When ZnP2S6 (C2/c) is calculated with DFT-r2SCAN, the field gradient Vzz (Zn) is -2.71 ×10²¹ V/m², the field gradient's asymmetry (Zn) is 0.23, the quadrupole coupling size (Zn) is 7.98 MHz, the highest NQR line (Zn) is 2.37 MHz, the field gradient Vzz (P) is -3.84 ×10²¹ V/m² and the field gradient's asymmetry (P) is 0.76.
We ran DFT-r2SCAN on SnAg3P7 (P21/m, monoclinic) and found that its field gradient Vzz (Sn) is -12.6 ×10²¹ V/m² and its field gradient's asymmetry (Sn) is 0.46.
We ran DFT-r2SCAN on Rh4Sr3As4 (I-43m, cubic) and found that its field gradient Vzz (Sr) is -14.2 ×10²¹ V/m², its field gradient's asymmetry (Sr) is 0.00, its quadrupole coupling size (Sr) is 105 MHz, its highest NQR line (Sr) is 17.5 MHz, its field gradient Vzz (Rh) is 1.23 ×10²¹ V/m² and its field gradient's asymmetry (Rh) is 0.00.
When NbLi3O4 (C2/m, monoclinic) is calculated with DFT-r2SCAN, the field gradient Vzz (Nb) is -18.1 ×10²¹ V/m², the field gradient's asymmetry (Nb) is 0.39, the quadrupole coupling size (Nb) is 140 MHz and the highest NQR line (Nb) is 23.0 MHz.